According to PBE, Ba3N in P63/mcm has an a-axis length of 7.712 angstrom, a c lattice constant of 7.057 angstrom, a density ρ of 3.892 g/cc, an average nearest-neighbor distance of 2.736 angstrom, a shortest Ba–X distance (X in the first shell) of 2.736 angstrom and a maximum distance from Ba to its first-shell neighbors of 2.736 angstrom. Experimentally, it has a = 7.642, c = 7.05 Å (293 K). At the PBE level, Pb2ZrTiO6 in Pmm2 (-1.2% biaxial strain in the (010) plane) shows an a-axis length of 3.981 angstrom, a length of lattice vector b of 8.042 angstrom, a c lattice constant of 4.410 angstrom, a density ρ of 7.639 g/cc, an average nearest-neighbor distance of 2.043 angstrom and a shortest Ti–X distance (X in the first shell) of 1.755 angstrom. According to LDA, In2GaP3 in Imm2 (+1.5% uniaxial strain along [100]) has an a-axis length of 4.071 angstrom, a length of lattice vector b of 12.05 angstrom, a c lattice constant of 5.656 angstrom, a density ρ of 4.694 g/cc, an average nearest-neighbor distance of 2.407 angstrom and a shortest P–X distance (X in the first shell) of 2.337 angstrom. At the PBE+U level, InV3O8 in #58 shows an a-axis length of 6.549 angstrom, a length of lattice vector b of 8.633 angstrom and a c lattice constant of 5.741 angstrom. At the PBE+D3(BJ) level, ordered GaTe0.5Se0.25S0.25 in #156 (uniaxial [11-20] strain of -2.4%) shows an a-axis length of 3.890 angstrom, a c lattice constant of 32.39 angstrom, a density ρ of 5.122 g/cc, an average nearest-neighbor distance of 2.489 angstrom, a shortest S–X distance (X in the first shell) of 2.421 angstrom and a maximum distance from S to its first-shell neighbors of 2.448 angstrom. According to PBE+D3(BJ), CaNSe3 in #148 has an a-axis length of 6.282 angstrom, a c lattice constant of 19.28 angstrom, a density ρ of 4.401 g/cc and an average nearest-neighbor distance of 2.090 angstrom. At the PBEsol level, Ni7Si4 in #187 shows an a-axis length of 3.822 angstrom, a c lattice constant of 9.697 angstrom, a density ρ of 7.084 g/cc, an average nearest-neighbor distance of 2.289 angstrom, a shortest Ni–X distance (X in the first shell) of 2.206 angstrom and a maximum distance from Ni to its first-shell neighbors of 2.542 angstrom. At the PBE level, GaAlO3 in #146 shows an a-axis length of 4.956 angstrom, a c lattice constant of 14.01 angstrom, a density ρ of 4.839 g/cc and an average nearest-neighbor distance of 1.896 angstrom. According to PBE+U, Mn2CO4 in #70 has an a-axis length of 5.462 angstrom, a length of lattice vector b of 9.113 angstrom and a c lattice constant of 11.39 angstrom. According to r²SCAN, Y2GeSiO7 in #8 (uniaxial [001] strain of +3%) has an a-axis length of 6.898 angstrom, a length of lattice vector b of 8.955 angstrom, a c lattice constant of 4.993 angstrom, a density ρ of 4.301 g/cc, an average nearest-neighbor distance of 1.783 angstrom and a shortest Ge–X distance (X in the first shell) of 1.739 angstrom. According to PBE, Ca5Fe2Sb6 in #55 has an a-axis length of 12.23 angstrom, a length of lattice vector b of 14.02 angstrom and a c lattice constant of 4.371 angstrom. At the r²SCAN level, CoNi3Si8 in #47 (+1.5% equibiaxial strain in (001)) shows an a-axis length of 3.847 angstrom, a length of lattice vector b of 5.394 angstrom, a c lattice constant of 7.513 angstrom, a density ρ of 4.896 g/cc, an average nearest-neighbor distance of 2.310 angstrom and a shortest Ni–X distance (X in the first shell) of 2.313 angstrom.